{"formula": "gallium zinc oxide (amorphous, 5 Ga per 1 Zn)", "case": "O atom (bonded to 2 Ga; 3.73 Å from the defect) at interstitial H (charge +1; as a hydroxyl; nearest metals Ga at 2.3 Å, Zn at 2.4 Å, Zn at 2.8 Å, Ga at 3.0 Å and Ga at 3.3 Å)", "xc": "r2SCAN", "remark": "not checked against measurements; a learned potential made the glass; without the cell's charged background, about 0.2 eV higher per unit of positive charge; with the core hole its sign may differ", "O 1s binding energy shift without final-state effects, relative to the O average in the defect-free film [eV]": 0.01, "initial-state chemical shift of the O 1s XPS binding energy from the same atom's defect-free value [eV]": 0.01}
{"formula": "In-Ga-Zn oxide (amorphous, 3:2:1 metal atomic ratio)", "case": "O atom (bonded to 2 In and 2 Ga; to 1 In and 2 Ga without the defect; 2.43 Å from the defect) at an O vacancy holding one H (charge -1; as H on metal; the missing O was bonded to 1 In, 1 Ga and 2 Zn; nearest metals Ga at 1.8 Å, Zn at 1.8 Å, In at 2.4 Å, Zn at 2.4 Å and Ga at 2.6 Å)", "xc": "r2SCAN", "remark": "not checked against measurements; a learned potential made the glass; it may ionize in a larger cell; metals trap two of the electrons, and in HSE06 such forms are almost never as stable as charge +1; without the cell's charged background, about 0.2 eV higher per unit of positive charge; with the core hole its sign may differ", "O 1s binding energy shift without final-state effects, relative to the O average in the defect-free film [eV]": -0.15, "initial-state chemical shift of the O 1s XPS binding energy from the same atom's defect-free value [eV]": -0.24}
{"formula": "In-Ga-Zn oxide (amorphous, 1:3:6 metal atomic ratio)", "case": "O atom (neighbours Ga at 1.82 Å (which has 4 O), Zn at 1.92 Å (4 O), In at 2.15 Å (5 O); 2.73 Å from the defect) at an O vacancy with one H 2.3 Å away (charge -1; as H on metal; the missing O was bonded to 1 Ga and 3 Zn; the metals nearest to the vacant site are Ga at 1.5 Å, Zn at 1.7 Å, Zn at 1.7 Å, Zn at 2.6 Å and In at 3.4 Å)", "xc": "r2SCAN", "remark": "not checked against measurements; a learned potential made the glass; metals trap two of the electrons, and in HSE06 such forms are almost never as stable as charge +1; without the cell's charged background, about 0.2 eV higher per unit of positive charge; with the core hole its sign may differ", "O 1s binding energy shift without final-state effects, relative to the O average in the defect-free film [eV]": -0.41, "initial-state chemical shift of the O 1s XPS binding energy from the same atom's defect-free value [eV]": -0.36}
{"formula": "gallium zinc oxide (amorphous, 1 Ga per 1 Zn)", "case": "O atom (bonded to 1 Ga and 3 Zn; 2.82 Å from the defect) at an O vacancy (charge 0; the missing O was bonded to 2 Ga and 1 Zn; nearest metals Zn at 1.5 Å, Ga at 1.6 Å, Ga at 2.5 Å, Zn at 3.0 Å and Ga at 3.3 Å)", "xc": "r2SCAN", "remark": "not checked against measurements; a learned potential made the glass; with the core hole its sign may differ", "O 1s binding energy shift without final-state effects, relative to the O average in the defect-free film [eV]": 0.43, "initial-state chemical shift of the O 1s XPS binding energy from the same atom's defect-free value [eV]": 0.01}
{"formula": "In-Ga-Zn oxide (amorphous, 2:3:1 metal atomic ratio)", "case": "O atom (bonded to 2 In, 1 Ga and 1 Zn; to 1 In, 2 Ga and 1 Zn without the defect; 3.51 Å from the defect) at interstitial H (charge +1; as a hydroxyl; nearest metals Ga at 2.5 Å, In at 2.6 Å, Zn at 2.7 Å, In at 2.8 Å and Ga at 2.8 Å)", "xc": "r2SCAN", "remark": "not checked against measurements; a learned potential made the glass; without the cell's charged background, about 0.2 eV higher per unit of positive charge; with the core hole its sign may differ", "O 1s binding energy shift without final-state effects, relative to the O average in the defect-free film [eV]": 0.00, "initial-state chemical shift of the O 1s XPS binding energy from the same atom's defect-free value [eV]": 0.00}
{"formula": "indium gallium oxide (amorphous, 2 In per 1 Ga)", "case": "O atom (bonded to 1 In and 2 Ga; 2.84 Å from the defect) at interstitial H (charge -1; as H on metal; nearest metals In at 1.8 Å, In at 2.0 Å, In at 3.0 Å, In at 3.4 Å and Ga at 3.5 Å)", "xc": "r2SCAN", "remark": "not checked against measurements; a learned potential made the glass; usually not the lowest form at this charge; includes a lasting rearrangement of the glass; without the cell's charged background, about 0.2 eV higher per unit of positive charge; with the core hole its sign may differ", "O 1s binding energy shift without final-state effects, relative to the O average in the defect-free film [eV]": -0.41, "initial-state chemical shift of the O 1s XPS binding energy from the same atom's defect-free value [eV]": -0.26}
{"formula": "indium gallium oxide (amorphous, 3 In per 1 Ga)", "case": "O atom (bonded to 2 In and 1 Ga; 3.70 Å from the defect) at interstitial H (charge -1; as a hydroxyl; nearest metals Ga at 2.4 Å, In at 2.6 Å, In at 2.7 Å, In at 2.8 Å and In at 2.9 Å)", "xc": "r2SCAN", "remark": "not checked against measurements; a learned potential made the glass; metals trap two of the electrons, and in HSE06 such forms are almost never as stable as charge +1; includes a lasting rearrangement of the glass; without the cell's charged background, about 0.2 eV higher per unit of positive charge; with the core hole its sign may differ", "O 1s binding energy shift without final-state effects, relative to the O average in the defect-free film [eV]": 0.48, "initial-state chemical shift of the O 1s XPS binding energy from the same atom's defect-free value [eV]": 0.13}
{"formula": "indium zinc oxide (amorphous, 2 In per 1 Zn)", "case": "O atom (bonded to 3 In and 1 Zn; 2.88 Å from the defect) at interstitial H (charge +1; as a hydroxyl; nearest metals Zn at 2.4 Å, In at 2.5 Å, In at 2.6 Å, In at 2.7 Å and Zn at 2.8 Å)", "xc": "r2SCAN", "remark": "not checked against measurements; a learned potential made the glass; without the cell's charged background, about 0.2 eV higher per unit of positive charge; with the core hole its sign may differ", "O 1s binding energy shift without final-state effects, relative to the O average in the defect-free film [eV]": 0.11, "initial-state chemical shift of the O 1s XPS binding energy from the same atom's defect-free value [eV]": 0.12}
{"formula": "indium gallium oxide (amorphous, 1 In per 2 Ga)", "case": "O atom (bonded to 1 In and 2 Ga; to 2 In and 1 Ga without the defect; 1.51 Å from the defect) at an O vacancy holding one H (charge -1; as H on metal; the missing O was bonded to 3 Ga; nearest metals Ga at 2.0 Å, Ga at 2.0 Å, Ga at 2.6 Å, In at 3.2 Å and Ga at 3.3 Å)", "xc": "r2SCAN", "remark": "not checked against measurements; a learned potential made the glass; metals trap two of the electrons, and in HSE06 such forms are almost never as stable as charge +1; without the cell's charged background, about 0.2 eV higher per unit of positive charge; with the core hole its sign may differ", "O 1s binding energy shift without final-state effects, relative to the O average in the defect-free film [eV]": -0.35, "initial-state chemical shift of the O 1s XPS binding energy from the same atom's defect-free value [eV]": -0.07}
{"formula": "indium gallium oxide (amorphous, 1 In per 5 Ga)", "case": "O atom (bonded to 2 In and 2 Ga; 3.05 Å from the defect) at an O vacancy holding one H (charge +1; as H on metal; the missing O was bonded to 1 In and 2 Ga; nearest metals Ga at 1.7 Å, In at 2.1 Å, Ga at 2.3 Å, Ga at 3.2 Å and Ga at 3.4 Å)", "xc": "r2SCAN", "remark": "not checked against measurements; a learned potential made the glass; without the cell's charged background, about 0.2 eV higher per unit of positive charge; with the core hole its sign may differ", "O 1s binding energy shift without final-state effects, relative to the O average in the defect-free film [eV]": -0.13, "initial-state chemical shift of the O 1s XPS binding energy from the same atom's defect-free value [eV]": 0.15}
{"formula": "In-Ga-Zn oxide (amorphous, 2:1:2 metal atomic ratio)", "case": "O atom (bonded to 3 In; 3.72 Å from the defect) at an O vacancy (charge +2; the missing O was bonded to 2 In and 1 Zn; nearest metals In at 1.7 Å, In at 2.4 Å, Zn at 2.8 Å, Ga at 3.1 Å and Zn at 3.5 Å)", "xc": "r2SCAN", "remark": "not checked against measurements; a learned potential made the glass; without the cell's charged background, about 0.2 eV higher per unit of positive charge; with the core hole its sign may differ", "O 1s binding energy shift without final-state effects, relative to the O average in the defect-free film [eV]": -0.10, "initial-state chemical shift of the O 1s XPS binding energy from the same atom's defect-free value [eV]": 0.27}
{"formula": "amorphous In-Ga-Zn oxide (In:Ga:Zn = 2:1:1)", "case": "O atom (bonded to 2 In, 1 Ga and 1 Zn; 3.25 Å from the defect) at an O vacancy with one H 3.4 Å away (charge -1; as H on metal; the missing O was bonded to 3 In and 1 Zn; the metals nearest to the vacant site are Ga at 1.6 Å, In at 1.7 Å, In at 2.4 Å, Zn at 3.0 Å and In at 3.6 Å)", "xc": "r2SCAN", "remark": "not checked against measurements; a learned potential made the glass; metals trap two of the electrons, and in HSE06 such forms are almost never as stable as charge +1; without the cell's charged background, about 0.2 eV higher per unit of positive charge; with the core hole its sign may differ", "O 1s binding energy shift without final-state effects, relative to the O average in the defect-free film [eV]": -0.05, "initial-state chemical shift of the O 1s XPS binding energy from the same atom's defect-free value [eV]": -0.15}
{"formula": "indium gallium oxide (amorphous, 1 In per 1 Ga)", "case": "O atom (bonded to 4 In; 3.24 Å from the defect) at an O vacancy (charge +2; the missing O was bonded to 3 In; nearest metals In at 2.7 Å, In at 2.7 Å, Ga at 2.8 Å, In at 2.9 Å and In at 3.2 Å)", "xc": "r2SCAN", "remark": "not checked against measurements; a learned potential made the glass; without the cell's charged background, about 0.2 eV higher per unit of positive charge; with the core hole its sign may differ", "O 1s binding energy shift without final-state effects, relative to the O average in the defect-free film [eV]": 0.57, "initial-state chemical shift of the O 1s XPS binding energy from the same atom's defect-free value [eV]": 0.14}
{"formula": "amorphous InGaZnO4 (cooled at 3 K/ps)", "case": "O atom (bonded to 3 In and 1 Zn; 3.88 Å from the defect) at an O vacancy (charge +2; the missing O was bonded to 1 Ga and 2 Zn; nearest metals Zn at 2.2 Å, Ga at 2.7 Å, Zn at 2.8 Å, Zn at 3.0 Å and Ga at 3.5 Å)", "xc": "r2SCAN", "remark": "not checked against measurements; a learned potential made the glass; includes a lasting rearrangement of the glass; without the cell's charged background, about 0.2 eV higher per unit of positive charge; with the core hole its sign may differ", "O 1s binding energy shift without final-state effects, relative to the O average in the defect-free film [eV]": 0.16, "initial-state chemical shift of the O 1s XPS binding energy from the same atom's defect-free value [eV]": -0.13}
{"formula": "In-Ga-Zn oxide (amorphous, 1:4:1 metal atomic ratio)", "case": "O atom (bonded to 3 Ga and 1 Zn; to 2 Ga and 1 Zn without the defect; 3.21 Å from the defect) at interstitial H (charge +1; as a hydroxyl; nearest metals Ga at 2.3 Å, Ga at 2.4 Å, Ga at 2.7 Å, Ga at 3.0 Å and Ga at 3.0 Å)", "xc": "r2SCAN", "remark": "not checked against measurements; a learned potential made the glass; without the cell's charged background, about 0.2 eV higher per unit of positive charge; with the core hole its sign may differ", "O 1s binding energy shift without final-state effects, relative to the O average in the defect-free film [eV]": -0.01, "initial-state chemical shift of the O 1s XPS binding energy from the same atom's defect-free value [eV]": 0.65}
{"formula": "In-Ga-Zn oxide (amorphous, 1:2:1 metal atomic ratio)", "case": "O atom (bonded to 1 In, 1 Ga and 1 Zn; 3.88 Å from the defect) at interstitial H (charge +1; as a hydroxyl; nearest metals Ga at 2.4 Å, Ga at 2.5 Å, Zn at 2.9 Å, In at 3.1 Å and Ga at 3.2 Å)", "xc": "r2SCAN", "remark": "not checked against measurements; a learned potential made the glass; without the cell's charged background, about 0.2 eV higher per unit of positive charge; with the core hole its sign may differ", "O 1s binding energy shift without final-state effects, relative to the O average in the defect-free film [eV]": -0.41, "initial-state chemical shift of the O 1s XPS binding energy from the same atom's defect-free value [eV]": 0.14}
{"formula": "In-Ga-Zn oxide (amorphous, 2:1:3 metal atomic ratio)", "case": "O atom (bonded to 1 In and 3 Zn; to 1 In and 2 Zn without the defect; 2.96 Å from the defect) at interstitial H (charge -1; as a hydroxyl; nearest metals Zn at 2.3 Å, Zn at 2.3 Å, Zn at 2.5 Å, Zn at 2.6 Å and Zn at 2.8 Å)", "xc": "r2SCAN", "remark": "not checked against measurements; a learned potential made the glass; metals trap two of the electrons, and in HSE06 such forms are almost never as stable as charge +1; includes a lasting rearrangement of the glass; without the cell's charged background, about 0.2 eV higher per unit of positive charge; with the core hole its sign may differ", "O 1s binding energy shift without final-state effects, relative to the O average in the defect-free film [eV]": -0.33, "initial-state chemical shift of the O 1s XPS binding energy from the same atom's defect-free value [eV]": 0.42}
{"formula": "gallium zinc oxide (amorphous, 1 Ga per 2 Zn)", "case": "O atom (bonded to 4 Zn; 3.93 Å from the defect) at an O vacancy (charge +2; the missing O was bonded to 1 Ga and 3 Zn; nearest metals Zn at 2.3 Å, Zn at 2.8 Å, Zn at 3.3 Å, Zn at 3.3 Å and Zn at 3.6 Å)", "xc": "r2SCAN", "remark": "not checked against measurements; a learned potential made the glass; includes a lasting rearrangement of the glass; without the cell's charged background, about 0.2 eV higher per unit of positive charge; with the core hole its sign may differ", "O 1s binding energy shift without final-state effects, relative to the O average in the defect-free film [eV]": -0.48, "initial-state chemical shift of the O 1s XPS binding energy from the same atom's defect-free value [eV]": -0.01}